ScInS₂ (No. 194), (112̄0)-oriented surface, 5.5 Å slab by PBEsol → ionization potential 4.4 eV
ZrTi₂Co₃Cu₆ (No. 69) by r2SCAN → formation energy -0.1 eV/atom
SrLaCu₂As₂ (No. 164), neutral strontium-on-lanthanum antisite defect, 24 atoms per supercell by optPBE-vdW → density of states within about 0.4 eV of the Fermi level 0.355 states/eV per atom
SiO₂ (No. 72), beryllium at the silicon position (site 2 of 2), sublattice concentration 1/12 by r2SCAN → net spin moment of the cell 2 μB, largest spin moment on one atom 0.393 μB
Pd₂SnTe₃Se₃ (No. 8), neutral palladium vacancy (site 1 of 2), 27 atoms per supercell by PBEsol → density of states within about 0.4 eV of the Fermi level 0.482 states/eV per atom
BaAgF6 (C2/m), (010) surface, 11.5 Å film by HSE06 (remark: doubtful: it includes the strain energy of another functional's geometry) → surface energy 0.1 J/m2
MgNiSi (P4/nmm), Cu substituting for Ni, 1 in 8 by MS-PBEl → density of states within about 0.4 eV of the Fermi level 0.469 states/eV per atom
ordered Ta₁.₅Nb₀.₅VC₃ (No. 156), neutral carbon vacancy (site 4 of 6), 48 atoms per supercell by HSE06 → density of states within about 0.4 eV of the Fermi level 0.322 states/eV per atom